We ran DFT-r2SCAN on the tetragonal Mg₂Ti₇O₂N₇ (0 0 1) surface (space group I4/mmm, tetragonal) (remark: on the TiN side of (001), next to N and Ti) and found that its barrier to splitting gaseous H2 in r2SCAN is 0.81 eV, its barrier to splitting adsorbed H2 in r2SCAN is 0.92 eV, its transition-state energy for splitting H2 in r2SCAN is 0.81 eV and its energy of H2's fragments side by side in r2SCAN is 0.76 eV.